Simulation summary

Calculations on V2WMo in Fm-3m with HSEsol yield an electronic density of states near the Fermi level (within about 0.2 eV) of 0.600 states/eV per atom and an average Fermi velocity of 7.355 10⁵ m/s. With r2SCAN, we obtain for VMoSi3Ge in Cm (+4.5% biaxial strain in the (100) plane, other dimensions held) an electronic density of states near the Fermi level (within about 0.2 eV) of 0.371 states/eV per atom, an E_strain of 67.89 meV atom⁻¹ and an average of the two in-plane principal stresses (tension taken as positive) of 16.13 GPa. With r²SCAN+SOC, we obtain for SrPt₂Zn₃ in P6/mmm (+1.12% shear deformation between [112̄0] and [11̄00]) an electronic density of states near the Fermi level (within about 0.2 eV) of 0.338 states/eV per atom, an E_strain of 0.302 meV atom⁻¹ and a shear stress of 0.464 GPa. Calculations on Mn₂CoIn in F4̄3m with HSE06 (remark: not the ground state) yield an electronic density of states near the Fermi level (within about 0.2 eV) of 0.521 states/eV per atom, a spin polarisation near the Fermi level of -58.96 % and a maximum local spin moment of 4.380 μB. With r2SCAN, we obtain for V₅Zn in Cmmm an electronic density of states near the Fermi level (within about 0.2 eV) of 1.018 states/eV per atom. Calculations on Ti₃TaGe₂ in P3̄m1 with r2SCAN yield an electronic density of states near the Fermi level (within about 0.2 eV) of 0.563 states/eV per atom, an isotropically averaged Drude plasma energy of 3.184 eV, an intraband plasma energy for polarisation parallel to the basal plane of 2.440 eV, a free-carrier plasma energy in the c direction of 4.303 eV, a product of resistivity and electron mean free path, averaged over directions of 17.46 10⁻¹⁶ Ω m² and a ρ0λ within the basal plane of 28.72 10⁻¹⁶ Ω m². With rVV10, we obtain for Ta₃ZrC₄ in P6̄m2 an electronic density of states near the Fermi level (within about 0.2 eV) of 0.444 states/eV per atom. With HISS+SOC, we obtain for AgCuAl₂ in I4̄m2 (using the AgCuZn₂ cell parameters) an electronic density of states near the Fermi level (within about 0.2 eV) of 0.274 states/eV per atom and an average Fermi velocity of 10.73 10⁵ m/s. With LDA, we obtain for SrAl₅ in F4̄3m (remark: doubtful) an electronic density of states near the Fermi level (within about 0.2 eV) of 0.587 states/eV per atom. Calculations on InAlSn2 in P4/mmm with SCAN yield an electronic density of states near the Fermi level (within about 0.2 eV) of 0.420 states/eV per atom. With HSE06, we obtain for CoPdNi₄ in P3m1 an electronic density of states near the Fermi level (within about 0.2 eV) of 0.336 states/eV per atom, a spin polarisation near the Fermi level of -31.62 % and a maximum local spin moment of 2.041 μB. With PBEsol, we obtain for CoPdSi₂ in Pmc2₁ (using the IrPdSi₂ cell parameters) an electronic density of states near the Fermi level (within about 0.2 eV) of 0.304 states/eV per atom.